Simulation summary

With r2SCAN+rVV10, we obtain for Gd-doped, O-deficient tetragonal Hf₀.₇₅Zr₀.₂₅O₂ (P42/nmc) with Gd on 12.5% of cation sites and compensating vacancies on 3.12% of O sites (fully relaxed, single Hf₂₁Zr₇Gd₄O₆₂ SQS) (remark: nearer to cubic than to tetragonal) a mean Bader charge of Gd of 2.22 e, a mean Bader charge of Hf of 2.73 e, a mean Bader charge of Zr of 2.69 e and a mean Bader charge of O of -1.37 e.